First-principles data

Ni₂CoP (P4̄) by r2SCAN+rVV10 (remark: the magnetic order is undecided) → largest atomic magnetic moment 1.72 Bohr magnetons, μ_0M_s 0.22 T, magnitude of the spin polarisation P at the Fermi energy 10 %, energy gain of the FM state over the most stable alternative spin configuration -2 meV per magnetic atom
GeTc₂O₆ (P4₂/mnm) by HSE06 hybrid DFT → largest atomic magnetic moment 1.67 Bohr magnetons, μ_0M_s 0.00 T, energy gain of the FM state over the most stable alternative spin configuration -155 meV per magnetic atom
MnLuC (P4₂/mmc) by DFT (PBEsol) → largest atomic magnetic moment 1.82 Bohr magnetons, μ_0M_s 0.00 T, magnitude of the spin polarisation P at the Fermi energy 0.00 %, energy gain of the FM state over the most stable alternative spin configuration -84 meV per magnetic atom
Rh₃MnSb₄ (Pmc2₁) by r2SCAN+rVV10 (remark: the magnetic order is undecided) → largest atomic magnetic moment 3.79 Bohr magnetons, μ_0M_s 0.28 T, magnitude of the spin polarisation P at the Fermi energy 10 %, energy gain of the FM state over the most stable alternative spin configuration 0.0 meV per magnetic atom